[rev-vdW-DF2] surface decomposition of SiH3* to SiH2* + H* on the Si termination of Mo5Si3(110) (remark: not checked against measurements): ΔE of reaction with adsorbates at infinite separation = 0.00 eV
[optB88-vdW//rev-vdW-DF2] the reaction Ti(C6H6)(NH2)* → Ti(C6H6)* + NH2* on N/Ti-terminated TiN(100) (remark: this method puts whole depositions too far uphill): ΔE of reaction with adsorbates at infinite separation = 1.36 eV
[optB88-vdW//r²SCAN+rVV10] non-crystalline Ta2O5 with 4.7 surface OH groups per square nanometer, reaction O-H* + Ru(tmm)(CO)3 → O-Ru(CO)3(tmm·H)* (Ru(tmm)(CO)3 = tricarbonyl(trimethylenemethane)ruthenium), lateral cell area: 1.27 nm² (remark: not checked against measurements; one patch of a glass that a learned potential made; the slab has a lower form): ΔE_rxn (separated reactants → adsorbed products) = -1.05 eV
[rev-vdW-DF2//r²SCAN+rVV10] (0001)-oriented GaN with −3.0% in-plane lattice strain and an otherwise H-covered surface, reaction CH3* + H* → CH4(g) (recombinative desorption) at two neighbouring top atoms (Ga-CH3 and Ga-H), θ_H = 0.75 ML, cell area 0.99 nm² (remark: not checked against measurements): energy of reaction to the separated products = 1.92 eV, energy of reaction to the adsorbed products (desorption not included) = 1.84 eV, desorption energy of the gas-phase product = 0.08 eV
[optB88-vdW//r²SCAN+rVV10] bare Ru(0001) slab, reaction BuSH → SBu* + H* (by S-H scission; BuSH = butanethiol), lateral cell area: 1.01 nm² (remark: not checked against measurements): ΔE_rxn (separated reactants → adsorbed products) = -3.02 eV
[optB88-vdW//rev-vdW-DF2] surface decomposition of Al(CH3)2ClF* to Al(CH3)2F* + Cl* on the Al termination of Al3Ti(110) (remark: this method puts whole depositions too far uphill): ΔE of reaction with adsorbates at infinite separation = 0.26 eV
[rev-vdW-DF2] the reaction CHNH* → CNH* + H* on Al/Rh-terminated RhAl(110) (remark: not checked against measurements): ΔE of reaction with adsorbates at infinite separation = 0.09 eV
[HSE06-D3(BJ)//r²SCAN+rVV10] non-crystalline SiO2 with 4.1 surface OH groups per square nanometer, reaction acetone → C3H6O* (in which the surface's O-Si bond parts), lateral cell area: 1.45 nm² (remark: not checked against measurements; one patch of a glass that a learned potential made; the slab has a lower form): ΔE_rxn (separated reactants → adsorbed products) = -1.28 eV
[RPBE//rev-vdW-DF2] elementary step Al(N(CH3)2)2* + TaI5* → Al(N(CH3)2)2I* + TaI4* over Al3Ta(110) with Al termination (remark: this method puts whole depositions too far uphill): ΔE of reaction with adsorbates at infinite separation = -1.54 eV
[r²SCAN+rVV10//rev-vdW-DF2] decomposition of adsorbed CHCCHC to adsorbed CHCCH and adsorbed atomic carbon on the Ir(111) surface (remark: not checked against measurements): ΔE of reaction with adsorbates at infinite separation = 0.07 eV
[optB88-vdW//r²SCAN+rVV10] model native oxide of Mo: a-MoO3, 4.1 OH nm⁻², reaction [C4H9O3P]H* + HfCl4 → [C4H9O3P]HfCl3* + HCl at a full inhibitor layer of butylphosphonic acid (bound by BuPO3H2 + OH* → PC4H10O3* + H2O; 3.4 per nm²), lateral cell area: 1.46 nm² (remark: not checked against measurements; a chelated product may be lower; one patch of a glass that a learned potential made): ΔE_rxn (separated reactants → adsorbed products) = -1.36 eV, reaction energy from the separated reactants to the separated products = -1.13 eV
[optB88-vdW//rev-vdW-DF2] surface reaction Rh(CH2CHCH2)(CH2CHCH)_ads → Rh(CH2CHCH2)_ads + CH2CHCH_ads over Rh(211) (remark: this method puts whole depositions too far uphill): ΔE of reaction with adsorbates at infinite separation = -0.10 eV
[r²SCAN+rVV10//rev-vdW-DF2] bond scission of adsorbed RuH2(PF3)2 that gives RuH2(PF3)* and PF3* on the Al-terminated (100) surface of RuAl (remark: this method puts whole depositions too far uphill; an adsorbate has partly split): ΔE of reaction with adsorbates at infinite separation = 0.80 eV
[optB88-vdW//rev-vdW-DF2] H elimination from adsorbed cyclo[CCHCHCHCH] to adsorbed cyclo[CCCHCHCH] plus adsorbed H on the Si-terminated Mo3Si(110) surface (remark: not checked against measurements): ΔE of reaction with adsorbates at infinite separation = 0.56 eV
[optB88-vdW//rev-vdW-DF2] the reaction (CH3)3CNH* → (CH3)3CN* + H* on Si-terminated tetragonal WSi2(112) (remark: not checked against measurements): ΔE of reaction with adsorbates at infinite separation = -0.16 eV
[optB88-vdW//rev-vdW-DF2] conversion of adsorbed Si2H6 to 2 SiH3 adsorbates on the (210) surface of TiSi (Si-terminated, axis order b < c < a) (remark: not checked against measurements; an adsorbate has partly split): ΔE of reaction with adsorbates at infinite separation = -0.04 eV
[RPBE//rev-vdW-DF2] surface reaction CH2NH2_ads → CH2_ads + NH2_ads over Co(0001) (remark: not checked against measurements): ΔE of reaction with adsorbates at infinite separation = -0.08 eV
[RPBE//r²SCAN+rVV10] H-precovered GaN(0001), reaction site excepted, reaction NH2* + H* → NH3(g) (recombinative desorption) at two neighbouring top atoms (B-NH2 and Ga-H), θ_H = 0.75 ML, cell area 1.05 nm² (remark: not checked against measurements; the reference surface relaxed to a lower form): energy of reaction to the separated products = 1.23 eV, energy of reaction to the adsorbed products (desorption not included) = 0.74 eV, desorption energy of the gas-phase product = 0.49 eV
[r²SCAN+rVV10//rev-vdW-DF2] reaction HF* → F* + H* on Mo/Si-terminated tetragonal MoSi2(110) (remark: not checked against measurements): ΔE of reaction with adsorbates at infinite separation = -0.89 eV
[rev-vdW-DF2] reaction Al(N(CH3)2)I* → Al(N(CH3)2)* + I* on Al-terminated θ-CuAl2(001) (remark: this method puts whole depositions too far uphill): ΔE of reaction with adsorbates at infinite separation = 0.41 eV
[r²SCAN+rVV10] otherwise clean Si(001)-2×1, with its top layer of Ge, reaction Cl* + H* → HCl(g) (recombinative desorption) at the two atoms of one dimer (Ge-Cl and Ge-H), 2.36 nm² cell (remark: not checked against measurements): energy of reaction to the separated products = 1.96 eV, energy of reaction to the adsorbed products (desorption not included) = 1.62 eV, desorption energy of the gas-phase product = 0.34 eV
[RPBE//r²SCAN+rVV10] bare W(110) slab, reaction EtI → C2H4* + I* + H* (in which further bonds part too; EtI = iodoethane), lateral cell area: 1.13 nm² (remark: not checked against measurements; other bonds change too): ΔE_rxn (separated reactants → adsorbed products) = -2.61 eV
[r²SCAN+rVV10] non-crystalline HfO2 with 6.7 surface OH groups per square nanometer, reaction O-H* + ZrCl4 → O-ZrCl3* + HCl, lateral cell area: 1.19 nm² (remark: not checked against measurements; includes a surface proton's move; one patch of a glass that a learned potential made): ΔE_rxn (separated reactants → adsorbed products) = -1.82 eV, reaction energy from the separated reactants to the separated products = -1.50 eV, E_des of the gaseous product = 0.32 eV
[RPBE//rev-vdW-DF2] the reaction Cu(acac)* + O* → Cu* + CH3C(O)2CHC(CH3)O* on Cu(111), acac: acetylacetonate (remark: this method puts whole depositions too far uphill): ΔE of reaction with adsorbates at infinite separation = 1.58 eV